Computed values

Within r2SCAN with independent particles and HSE06's gap, where absorption reaches 1 per μm, ZrGe2O6 (P-31m, trigonal) (remark: by direct transitions alone, 0.17 eV above the indirect gap) is found to have an optical absorption edge taken at α = 1 μm⁻¹ of 5.50 eV.
TmMn2 (P6_3/mmc, hexagonal) was studied in r2SCAN, with independent particles, where its film k at 193 nm equals 1.57, its thin-film refractive index (n) at λ = 193 nm equals 1.34 and its thickness giving an optical density (OD) of 3 at a wavelength of 193 nm equals 70 nm.
Within optB86b-vdW, TaSb2 (C2/m) is found to have a mean atomic volume of 22.6 Å³ per atom.
CaBr4 (C2/m) was studied in DFT-r2SCAN, where its K0 equals 11 GPa.